DFT results

formula  space group  case  method  calculated E_gap [eV]
titanium molybdenum tantalum selenide (TiMo2TaSe8)  P-6m2  on the lattice of TiMo2TaS8  DFT-HSE06  0.00
Sc3IrZn2  P4/mmm  -  WC  0.00
Ca4H6BrCl  C2/m  -  SCAN  2.15
Zr4S5Se2Te  P3m1  at 8 GPa  HSEsol  0.00
calcium aluminum telluride (CaAl2Te4)  I422  -  B1WC  2.21
CF5NS2  P-1  -  rev-vdW-DF2  2.80
GeSn8C  R3m  at 0.5 GPa  DFT-r2SCAN  0.00
scandium nitride (Sc2N3)  P-3m1  -  DFT-PBEsol  0.00
C46H26Br6N8O12  P-1  -  r²SCAN0  3.08
magnesium lead zinc telluride (Mg2PbZnTe4)  Pm  -  TM  0.76
Na2H4InO4Br  P4/nmm  -  DD-RSH-CAM  6.96
tin tantalum selenide (SnTa2Se4)  C2/m  -  DFT-HSE06  0.00